First-principles data

With hybrid DFT (HSE06), we obtain for a dihafnium selenide(0001) slab in #194 (12.2 Å film) (remark: doubtful: it includes the strain energy of another functional's geometry) a γ_surf of 2.69 J m⁻². Calculations on a B1 cerium antimonide(001) slab (9.4 Å film) with MACE-MPA-0 (machine-learned potential) yield a γ_surf of 0.57 J m⁻². With DFT (r2SCAN), we obtain for a (11-20) slab of Ir7Rh2 intermetallic in #162 (4.7 Å film) a γ_surf of 2.96 J m⁻². With DFT-PBEsol, we obtain for the (11-20) surface of Ti4InSiC2 in P-6m2 (6.1 Å film) a γ_surf of 2.51 J m⁻². Calculations on a Rb2GeBr2I2(001) slab in #139 (9.1 Å film) with DFT-PBEsol yield a γ_surf of 0.07 J m⁻². With SevenNet-l3i5 (machine-learned potential), we obtain for a (110) slab of MgRuNiAl intermetallic in #216 (12.6 Å film) a γ_surf of 1.47 J m⁻². With DFT (LDA), we obtain for a (11-20) slab of Co4Pd2Ni intermetallic in #160 (6.4 Å film) (remark: doubtful: it includes the strain energy of another functional's geometry) a γ_surf of 2.63 J m⁻². Calculations on a RbSrCl2Br(100) slab in #127 (7.6 Å film) with WC (remark: doubtful: it includes the strain energy of another functional's geometry) yield a γ_surf of 0.25 J m⁻². With r²SCAN+rVV10, we obtain for a (101) slab of RhNi4 intermetallic in #139 (10.0 Å film) (remark: doubtful: it includes the strain energy of another functional's geometry) a γ_surf of 2.69 J m⁻². With DFT (LDA), we obtain for a (010) slab of hafnium cobalt silicide (HfCoSi) in #62 (5.7 Å film) (remark: doubtful: it includes the strain energy of another functional's geometry) a γ_surf of 2.80 J m⁻². With HISS, we obtain for the (110) surface of La5NS4 in I4/mmm (11.5 Å film) (remark: doubtful: it includes the strain energy of another functional's geometry) a γ_surf of 0.52 J m⁻². With DFT-PBEsol, we obtain for a (10-10) slab of Pt3Pd2Zn4 intermetallic in #164 (11.1 Å film) a γ_surf of 1.82 J m⁻². Calculations on a (10-11) slab of RuCo6 intermetallic in #148 (12.4 Å film) with r²SCAN+rVV10 (remark: doubtful: it includes the strain energy of another functional's geometry) yield a γ_surf of 3.03 J m⁻². Calculations on a (100) slab of magnesium tin phosphide (MgSnP) in #129 (13.1 Å film) with DFT-PBEsol yield a γ_surf of 0.52 J m⁻². Calculations on a (100) slab of Ta5Pt intermetallic in #12 (14.4 Å film) with DFT (r2SCAN) yield a γ_surf of 3.63 J m⁻². Calculations on a Ba2CaB2S6(100) slab in #12 (5.0 Å film) with MS2 (remark: doubtful: it includes the strain energy of another functional's geometry) yield a γ_surf of 0.50 J m⁻². Calculations on a (11-20) slab of magnesium vanadium gallium carbide (MgV4GaC2) in #187 (5.8 Å film) with DFT-PBEsol yield a γ_surf of 2.82 J m⁻². With DFT (LDA), we obtain for a (110) slab of TaMn intermetallic in #221 (10.7 Å film) (remark: doubtful: it includes the strain energy of another functional's geometry) a γ_surf of 3.31 J m⁻². With DFT-PBEsol, we obtain for a (0001) slab of RhPd intermetallic in #164 (8.9 Å film) a γ_surf of 1.48 J m⁻². Calculations on a Pb2CdSeTe2(010) slab in #44 (12.4 Å film) with hybrid DFT (HSE06) (remark: doubtful: it includes the strain energy of another functional's geometry) yield a γ_surf of 0.10 J m⁻². With vdW-DF-C09, we obtain for a (11-20) slab of strontium silver telluride (SrAg2Te2) in #164 (9.3 Å film) (remark: doubtful: it includes the strain energy of another functional's geometry) a γ_surf of 0.55 J m⁻². With DFT (r2SCAN), we obtain for a (101) slab of SrGa6 intermetallic in #125 (4.8 Å film) (remark: doubtful: the cells may differ in a second way, such as a distortion that only some of them made, so their differences needn't come from the stated change) a γ_surf of 0.66 J m⁻². With DFT (r2SCAN), we obtain for a zinc metasilicate(010) slab in #30 (14.4 Å film) a γ_surf of 0.91 J m⁻². Calculations on the (110) surface of MgZn2Te3 in C2221 (5.9 Å film) with hybrid DFT (HSE06) yield a γ_surf of 0.31 J m⁻². With DFT (r2SCAN), we obtain for a (10-10) slab of tantalum silver sulfide (TaAgS2) in #194 (5.7 Å film) a γ_surf of 1.05 J m⁻². Calculations on the (100) surface of NbWMo2 in Immm (11.1 Å film) with DFT-PBEsol yield a γ_surf of 3.78 J m⁻². Calculations on a Ge2C(110) slab in #141 (11.0 Å film) with r²SCAN+rVV10 (remark: doubtful: it includes the strain energy of another functional's geometry) yield a γ_surf of 1.52 J m⁻². Calculations on the (001) surface of CaV2O6 in C2/c (11.1 Å film) with DFT (LDA) (remark: doubtful: it includes the strain energy of another functional's geometry) yield a γ_surf of 0.71 J m⁻². With PET-OMat-S (machine-learned potential), we obtain for a (10-10) slab of MgPd3Au3 intermetallic in #176 (12.8 Å film) a γ_surf of 1.09 J m⁻². With SevenNet-0 (machine-learned potential), we obtain for a (10-10) slab of Au5Ag intermetallic in #189 (12.9 Å film) a γ_surf of 0.85 J m⁻². Calculations on a (10-10) slab of Be2Ru intermetallic in #194 (7.5 Å film) with MS-PBEl (remark: doubtful: it includes the strain energy of another functional's geometry) yield a γ_surf of 3.09 J m⁻². Calculations on a zinc molybdate(010) slab in #14 (10.2 Å film) with DFT-PBEsol yield a γ_surf of 0.26 J m⁻².